First-principles data

crystal; space group; functional; bulk modulus [GPa]
tetragonal Cu₁₂ZnAl₃; P4/mmm; r²SCAN; 150
ScCo6Ge6; P-62m; r²SCAN; 173
SrY4Pd5; P4/mmm; r²SCAN; 80
rhombohedral Sc₄NiAu₂Zn; R3̄m; r²SCAN; 107
cubic MgNiCuSn; F4̄3m; r²SCAN; 112
tetragonal Sc₂HfZnN; P4/mmm; r²SCAN; 131
tetragonal Pd₄Ag₃Ga; I4/mmm; r²SCAN; 144
tetragonal Sc₃Co₂Ga; P4/mmm; r²SCAN; 95
tetragonal FeRuIr₂; P4/mmm; r²SCAN; 295
VCoRuIr; Pmmm; r²SCAN; 272
hexagonal Hf₃Ni₂AuZn₃; P6̄2m; r²SCAN; 152
spinel MgSc₂Te₄; -; r²SCAN+rVV10; 49